Calculated properties

A-La2O3, nickel interstitial (Ni_i), Δμi = 0 for all elements, relative to the elemental phases; HSE06 (remark: a lower state may be missing; a hybrid suits this metal reservoir poorly; not checked against measurements); formation energy with Fermi level in mid gap 2.26 eV; most stable charge with Fermi level in mid gap 1 e; formation energy with Fermi level at valence band top (charge +4) -3.62 eV; formation energy with Fermi level at valence band top (charge +3) -3.42 eV; formation energy with Fermi level at valence band top (charge +2) -2.94 eV; formation energy with Fermi level at valence band top (charge +1) -0.38 eV
β-MoSi2 (P6222), N on Si's site, with the pure elements as reservoirs; r²SCAN with HSE06 band edges (remark: an unsure finite-size correction; not checked against measurements); formation energy with Fermi level in mid gap 2.52 eV; most stable charge with Fermi level in mid gap -5 e